Simulation summary

Crystal; Space group; Case; Method; Remark; Result
Rh; Fm-3m; 1/2⟨110⟩ edge dislocation, Burgers vector 1/2⟨110⟩, line along ⟨112⟩, glide plane (111), dipole array with cores 24 Å apart; r2SCAN on PBEsol geometries; not checked against measurements; line energy (core and elastic parts) 1.516 eV/Å
InAs; F-43m; 30° Shockley partial, Burgers vector 1/6⟨112⟩, line along ⟨110⟩, glide plane (111), core structure: glide set, with its core atoms paired along the line, dipole array with cores 21 Å apart; HSE06 on r2SCAN geometries; "not checked against measurements; the cell has little or no gap, so it may not be converged"; line energy (core, elastic and stacking fault parts, mean of the As and In cores) 0.313 eV/Å
C; Fd-3m; 90° Shockley partial, Burgers vector 1/6⟨112⟩, line along ⟨110⟩, glide plane (111), core structure: glide set, with the double-period reconstruction, dipole array with cores 12 Å apart; HSE06 on r2SCAN geometries; not checked against measurements; line energy (core, elastic and stacking fault parts) 2.030 eV/Å
Ge; Fd-3m; 60° perfect dislocation, Burgers vector 1/2⟨110⟩, line along ⟨110⟩, glide plane (111), core structure: glide set, with a 5/7 ring and a single period, dipole array with cores 20 Å apart; HSE06 on r2SCAN geometries; "not checked against measurements; the cell has little or no gap, so it may not be converged"; line energy (core and elastic parts) 1.051 eV/Å
BAs; F-43m; interstitial-type Frank partial dislocation, Burgers vector b = 1/3⟨111⟩, dislocation line ∥ ⟨110⟩, stacking fault plane (111), most stable core found, periodic dipole array, core–core distance 17 Å; dielectric-dependent r2SCAN hybrid on r2SCAN geometries; "not checked against measurements; the cell has little or no gap, so it may not be converged"; line energy (core, elastic and stacking fault parts, mean of the As and B cores) 1.982 eV/Å
BN; F-43m; vacancy-type Frank partial dislocation, Burgers vector b = 1/3⟨111⟩, dislocation line ∥ ⟨110⟩, stacking fault plane (111), most stable core found, periodic dipole array, core–core distance 12 Å; HSE06 on r2SCAN geometries; "not checked against measurements; the cell has little or no gap, so it may not be converged; a split core, whose energy depends on the cell"; line energy (core, elastic and stacking fault parts, mean of the B and N cores) 3.730 eV/Å
SiC; F-43m; 90° Lomer dislocation, Burgers vector 1/2⟨110⟩, line along ⟨110⟩, glide plane (001), core structure: 5/7 ring, dipole array with cores 15 Å apart; HSE06 on r2SCAN geometries; "not checked against measurements; the crystal between the cell's cores is strongly sheared"; line energy (core and elastic parts, mean of the C and Si cores) 2.494 eV/Å
Ag; Fm-3m; 1/2⟨110⟩ dislocation of 60° character, b = 1/2⟨110⟩, line direction ⟨110⟩, slip plane (111), periodic dislocation dipole, core separation 25 Å; RPBE on PBEsol geometries; not checked against measurements; line energy (core and elastic parts) 0.309 eV/Å